Crystal & Space group & Case & Functional & Remark & Result \\
\hline
BaV4C4 & Cmcm & - & r2SCAN & - & formation energy -0.43 eV/atom \\
Na2Fe3O6 & C2/m & - & r2SCAN+U+rVV10 & the magnetic order is undecided & largest atomic moment 3.95 μB; magnetisation 0.37 T; lead of parallel spins over the best other order -6 meV per magnetic atom \\
K2Hf4Zr2C3O6 & C2/m & - & r2SCAN & - & magnetic moment 0.00 μB/atom \\
tetragonal CuGaTe$_{4}$Zn$_{2}$ & I$\bar{4}$2m & - & HSE06 & - & computed band gap 1.75 eV \\
SiBCP & P3m1 & - & r2SCAN+rVV10 & - & computed least direct gap 2.79 eV \\
orthorhombic CN$_{5}$Ti$_{3}$ & Pmmm & - & r2SCAN & - & volume 11.5 Å³/atom \\
tetragonal Al$_{4}$NiRu$_{3}$ & P4/mmm & - & r2SCAN & - & magnetic moment 0.00 μB/atom \\
CsCd4Al5Te12 & P1 & (1-43) surface & HSE06, as a correction to r2SCAN+rVV10 & a learned potential puts a cut that couldn't be used 0.08 J/m² lower & ionisation energy by HSE06 at the most stable face 5.78 eV; electron affinity by HSE06 3.05 eV \\
rhombohedral AlAs$_{2}$Cu$_{5}$KNi & R3m & - & r2SCAN & - & elongation of the equilibrium shape 1; share of the equilibrium shape on its main form of face 40 % \\
fergusonite lutetium orthoniobate & - & - & r2SCAN & - & shear modulus 65 GPa; Young's modulus 172 GPa \\
tetragonal Co$_{4}$Ge$_{4}$K$_{2}$La & I4/mmm & - & r2SCAN+rVV10 & - & mean surface energy of the equilibrium shape 0.34 J/m²; share of the equilibrium shape on its main form of face 78 %; flatness of the equilibrium shape 7.4; elongation of the equilibrium shape 1; sphericity of the equilibrium shape 0.52; formation energy of a 5 nm particle -0.154 eV per atom \\
trigonal Bi$_{2}$Ca$_{3}$S$_{4}$Sc$_{3}$ & P$\bar{3}$m1 & (01$\bar{1}$3) surface plane & r2SCAN & - & surface energy 0.60 J/m2 \\